DFT results

With r²SCAN+SOC, we obtain for Hg8S6TeSe in Cm (remark: doubtful: it includes the strain energy of another functional's geometry) an energy relative to the composition-weighted average of Hg4S3Te and Hg4S3Se in their Pm forms of 0.573 meV/atom.
Calculations on Cu at the Mn position in Sr2MnTe2F2 in #115 (sublattice concentration 1/4) with PBEsol (remark: doubtful: the moment doesn't fit the electron count, so bands are partly filled on this k-mesh) yield a net magnetic moment of the simulation cell (spin only) of 4.222 μ_B and a largest single-site spin moment (m_max) of 3.964 μ_B.
With HSE06, we obtain for Ge at the P position (site 1 of 6) in In4Al3P6Sb in #1 (sublattice concentration 1/12) (remark: doubtful: it includes the strain energy of another functional's geometry) an energy of substitution of 2.0 eV.
With r²SCAN, we obtain for Mn4Rh4Co3IrSi4 in #215 a density of 9.268 g/cm3, a mean distance to the closest neighbouring atom of 2.504 Å, a cell length a of 5.842 Å, a mean Co–neighbor distance (8 nearest neighbors) of 2.515 Å and a mean Ir–neighbor distance (8 nearest neighbors) of 2.574 Å.
Calculations on Nb2W2Mo3 (001) in #12 (film 7.0 angstroms in thickness) with r²SCAN yield a surface formation energy of 3.5 J/m^2.
With PBEsol, we obtain for Cd at the Zn position (next to 8 Sc and 6 Zn) in Sc5FeZn4 in #123 (sublattice concentration 1/16) a density of states within about 0.4 eV of the Fermi energy of 0.839 states/eV per atom.
Calculations on a (110) thin film of RhCu4Al5 (~9 Å thick ({310} of the parent cubic lattice), outermost Cu replaced by Co) with HSEsol yield a computed energy gap of 0.0 eV.
With HSE06, we obtain for Pd4Au3 (010) in #71 (film 3.9 angstroms in thickness) a computed energy gap of 0.0 eV.
With r²SCAN+SOC, we obtain for LuCuAl (10-10) in #189 (film 6.0 angstroms in thickness) (remark: doubtful) a density of states within about 0.2 eV of the Fermi energy of 0.864 states/eV per atom.
With rMS-RPBEl, we obtain for Ba3Pd3Cu in #12 (remark: doubtful: it includes the strain energy of another functional's geometry) an E_f of -0.4 eV per atom.
Calculations on CoCu2Al3 in #156 with r²SCAN yield a magnetic moment per atom of 0.2 μB per atom.
With PBEsol, we obtain for Na2TaVSe4 (11-20) in #187 (film 8.6 angstroms in thickness) (remark: doubtful) a work function φ of 3.9 eV.